According to r2SCAN with half a core hole, an O atom (neighbours Ga at 1.91 Å (which has 5 O), Zn at 2.08 Å (4 O), In at 2.16 Å (6 O), In at 2.17 Å (6 O)) in amorphous indium gallium zinc oxide with an atomic ratio of In:Ga:Zn = 2:2:1 (defect-free, melt-quenched sample 7, broadened by 1 eV, energy scale aligned to the experimental peak of ZnO) (remark: not checked against measurements; a learned potential made the glass) has a σ_peak (O K-edge absorption, 1st of 2 peaks) of 1.16 Mb and an absolute height of the 2nd of 2 peaks in the oxygen K-edge absorption spectrum of 1.05 Mb.